Calculations on Ni-site Ru at the [1-10] symmetric tilt Σ3 (112) grain boundary in CsCl-type NiAl (solute on the most highly compressed Ni site, 0.80 nm² of boundary per solute atom) with r2SCAN meta-GGA (remark: not checked against measurements) yield a segregation energy from a substitutional site in bulk NiAl (negative if bound) of -0.06 eV.